Formula & Symmetry & Functional & Result \\
\hline
Tl2CdF8 (thallium cadmium fluoride) & C2/m & r²SCAN & nearest neighbours (Tl–F) 2.09 Å; nearest neighbours (Cd–F) 2.14 Å \\
TlGeCl3 & P21/m & r2SCAN+rVV10 & nearest neighbours (Ge–Cl) 2.31 Å; nearest neighbours (Tl–Cl) 3.25 Å \\
Ca-Rh-Zn compound Ca3Rh2Zn9 & Immm & r²SCAN & nearest neighbours (Zn–Zn) 2.52 Å; nearest neighbours (Rh–Zn) 2.60 Å; nearest neighbours (Ca–Zn) 2.98 Å; nearest neighbours (Ca–Rh) 3.00 Å \\
Y2W2O9 (yttrium tungsten oxide) & P-1 & r²SCAN & nearest neighbours (W–O) 1.79 Å; nearest neighbours (Y–O) 2.30 Å \\
YSc6Zr2 & P-6m2 & r²SCAN & nearest neighbours (Sc–Sc) 3.05 Å; nearest neighbours (Sc–Zr) 3.15 Å; nearest neighbours (Y–Y) 3.32 Å \\
MgCoCu & Imma & r²SCAN & nearest neighbours (Co–Co) 2.39 Å; nearest neighbours (Co–Cu) 2.44 Å; nearest neighbours (Mg–Co) 2.82 Å \\
MgTi6S12 (magnesium titanium sulfide) & C2/m & r²SCAN & nearest neighbours (Ti–S) 2.38 Å; nearest neighbours (Mg–S) 2.57 Å \\
Rb2KNpF8 (rubidium potassium neptunium fluoride) & I-4m2 & r2SCAN+U & nearest neighbours (Np–F) 2.19 Å; nearest neighbours (K–F) 2.75 Å; nearest neighbours (Rb–F) 2.78 Å \\
Y6PtO12 (yttrium platinum oxide) & R-3 & r²SCAN & nearest neighbours (Pt–O) 1.97 Å; nearest neighbours (Y–O) 2.19 Å \\
CaYAgAu & F-43m & r²SCAN & nearest neighbours (Ca–Ag) 3.12 Å; nearest neighbours (Y–Ag) 3.12 Å; nearest neighbours (Y–Au) 3.12 Å \\
Sc-Cu-Zn compound Sc2Cu6Zn & P-3m1 & r²SCAN & nearest neighbours (Cu–Cu) 2.42 Å; nearest neighbours (Cu–Zn) 2.44 Å; nearest neighbours (Sc–Cu) 2.79 Å \\
Ba8Pd3Au2 & Cmmm & r²SCAN & nearest neighbours (Ba–Pd) 3.31 Å; nearest neighbours (Ba–Au) 3.39 Å \\